Calculated properties

- orthorhombic intermetallic Sr2Pt2Cu (Immm): PBEsol + spin-orbit coupling plasma energy ħω_p along a 3.7 eV, Drude plasma frequency along b 4.6 eV, c-axis plasma frequency 3.1 eV
- tetragonal silver beryllium tin selenide Ag2BeSnSe4 (I-4): r2SCAN + spin-orbit coupling (remark: The undoped crystal's own electrons and holes change the coefficient by 10 μV/K or more up to 10¹⁸ per cm³ at 900 K, and the second set's often at heavier doping and lower temperature too. Those values hang on the gap, and on giving electrons and holes the same relaxation time. r2SCAN usually makes a gap too narrow. HSE06 gives these bands a gap of 1.39 eV) S (undoped, τ ∝ 1/DOS, 600 K) -694 μV/K, S (undoped, τ ∝ 1/DOS, 900 K) -443 μV/K
- tetragonal Cu2InBS4 (I-4): DFT-r2SCAN thermal expansion contribution to the band gap temperature coefficient at room temperature -0.13 meV/K, band gap shift due to zero-point lattice expansion -38 meV, thermal expansion (TE) correction to the static-lattice bandgap at room temperature -60 meV
- beta1-potassium hexafluorouranate(IV): r2SCAN+U rms displacement of K along c at 298 K 0.143 Å, rms vibrational amplitude of potassium in a direction perpendicular to c at 298 K 0.109 Å, rms displacement of U along c at 298 K 0.068 Å, rms vibrational amplitude of uranium in a direction perpendicular to c at 298 K 0.083 Å, rms displacement of F along c at 298 K 0.111 Å, rms vibrational amplitude of fluorine in a direction perpendicular to c at 298 K 0.113 Å
- HfNI (R-3m): r2SCAN+rVV10 average Hf vibrational frequency ω_av 150 cm^-1, average N vibrational frequency ω_av 531 cm^-1, average I vibrational frequency ω_av 108 cm^-1
- monoclinic calcium lanthanum ruthenium oxide Ca2LaRuO6 (Pc): DFT-r2SCAN root-mean-square displacement of Ca along one axis at 298 K 0.084 Å, root-mean-square displacement of La along one axis at 298 K 0.080 Å, root-mean-square displacement of Ru along one axis at 298 K 0.058 Å, root-mean-square displacement of O along one axis at 298 K 0.091 Å
- orthorhombic mercury cadmium selenide HgCdSe2 (Pmn2_1): HSE06 + spin-orbit coupling intrinsic electrical conductivity in the c direction divided by the relaxation time at room temperature 1.9e-05 ×10¹⁸ per Ω m s, intrinsic electrical conductivity in the c direction divided by the relaxation time at 600 K 0.014 ×10¹⁸ per Ω m s, intrinsic electrical conductivity in the c direction divided by the relaxation time at 900 K 0.16 ×10¹⁸ per Ω m s
- rhombohedral silver gallium ditelluride (R3m): r2SCAN+rVV10 (remark: may be too low, without LO-TO splitting) highest phonon frequency ω_max 229 cm^-1